First-principles data

NbZrCGe(11-20) surface (P-3m1), 8.1 Å thick layer by SCAN+rVV10 -> density of states within about 0.2 eV of the Fermi level 0.502 states/eV per atom
AlRh5Ti4 (P4/mmm) by PET-OMAD-S (machine-learned potential) (remark: without LO-TO splitting) -> highest zone-center phonon frequency 348 cm⁻¹
ordered W0.6Mo0.4S2, V_S⁰ defect (site 4 of 5) in a sheet, 30-atom host supercell by HSE12s -> calculated widest gap near the Fermi level 1.464 eV, calculated gap between filled and empty levels 1.464 eV
Ti4Pd4Zn (I4/mmm), (001) surface, 5.7 Å film by HSE06 -> calculated band gap 0.00 eV